Simulation summary

At the DFT-r2SCAN level, NaTa7W6Bi2 [P4/mmm] shows an area-weighted mean surface energy from the Wulff construction of 0.72 J/m^2, a percentage of total facet area from the dominant form in the equilibrium morphology of 76 %, a particle flatness (Wulff model) of 6.27, an elongation of the equilibrium morphology of 1, a particle sphericity from the Wulff construction of 0.55 and a formation energy of a 5-nanometer particle of 0.131 eV/atom.
According to DFT-r2SCAN, rhombohedral Ac4Be3O9 [R3] has a volume of 14.1 Å^3/atom.